Task: estimate the SevenNet-l3i5 (machine-learned potential) result for orthorhombic HfZr2SiO8 [Pmmm, #47].
Answer: formation enthalpy -3.02 eV atom⁻¹